Calculated properties

1. NiSeS$_5$F$_2$ (P1): DFT (LDA) average volume per atom 16.9 A^3/atom
2. W2AlInO8 (Pmmm): DFT-PBEsol average volume per atom 11.2 A^3/atom
3. Al$_5$Mn (P$\bar{6}$2m): DFT-PBEsol average volume per atom 14.1 A^3/atom
4. Ga$_5$AgCa$_6$ (Cmmm): DFT-PBEsol average volume per atom 23.7 A^3/atom
5. AlAuTi (F$\bar{4}$3m): DFT-r2SCAN average volume per atom 18.6 A^3/atom
6. Mg2Pd4In3 (P-3m1): SevenNet-0 (machine-learned potential) average volume per atom 18.0 A^3/atom
7. ordered Hg$_{0.4}$Zn$_{0.6}$S$_{0.8}$Se$_{0.2}$ (Cm): DFT-r2SCAN average volume per atom 22.5 A^3/atom
8. Al$_4$Pt$_2$Rh (R$\bar{3}$m): PET-OMat-S (machine-learned potential) average volume per atom 15.4 A^3/atom
9. Tl2RuCl2Br4 (C2/m): SevenNet-l3i5 (machine-learned potential) average volume per atom 30.8 A^3/atom
10. MgZn3Se3Te (P3m1): PET-OMAD-S (machine-learned potential) average volume per atom 24.7 A^3/atom
11. Sn$_2$Ti$_2$Sc$_2$N (I4/mmm): DFT-PBEsol average volume per atom 17.9 A^3/atom
12. Heusler InPd$_2$Ti: DFT-r2SCAN average volume per atom 16.4 A^3/atom
13. Ge$_3$Si$_2$C (Cm): DFT-r2SCAN average volume per atom 17.6 A^3/atom
14. ordered In$_{0.5}$Ga$_{0.5}$Se$_{0.5}$Te$_{0.5}$ (P6$_3$mc): r2SCAN+rVV10 average volume per atom 30.0 A^3/atom
15. CaNbO3 (R-3m): MACE-MPA-0 (machine-learned potential) average volume per atom 13.2 A^3/atom
16. BiNi$_2$SbAs$_2$ (P2$_1$): DFT-PBEsol average volume per atom 18.3 A^3/atom